r2SCAN+rVV10 gives CsCl-type TlCl a minimum optical phonon frequency at q = 0 of 61 1/cm, a highest zone-centre vibrational frequency including the LO shift of 169 1/cm and a dielectric factor 1/ε∞ − 1/ε0 in the Fröhlich coupling of 0.170.

DFT (r2SCAN) gives NaDyTi2O6 (space group R3) a decomposition energy ΔE_d (compound minus competing phases) of 50 meV/atom.

DFT (r2SCAN) gives ZnSnS2 (space group Pbcn) a net magnetization of 0.00 μ_B/atom.

DFT (r2SCAN) gives Mg1 Tm1 Zn2 (space group No. 225) a density of 7.15 g/cc, a decomposition energy ΔE_d (compound minus competing phases) of -22 meV/atom and a D(E_F) of 0.32 per eV per atom.